Calculated properties

[r²SCAN on r²SCAN+rVV10 geometries] bare Cu(111), surface Cu atom (bonded to 9 Cu, and to C of the adsorbate; level with the adsorbate-free surface's top heavy atom; one of 3 alike) beside reacted COS (split into CO (on Cu) and S (on Cu)), coverage 1.14 per nm² (remark: other products may be lower): Bader charge of Cu (ground state) = 0.10 e, Bader charge of Cu (with the core hole, counting its charge) = 0.56 e, range of the initial-state Cu 2p3/2 shifts over the like atoms (highest less lowest) = 0.34 eV